Simulation summary

| Compound | Symmetry | System | Method | Density of states within about 0.2 eV of the Fermi energy [states/eV per atom] |
|---|---|---|---|---|
| monoclinic Zn2Ge2Bi3As | C2 | same cell size and shape as Zn2Sn2Bi3As | HSEsol+SOC | 0.077 |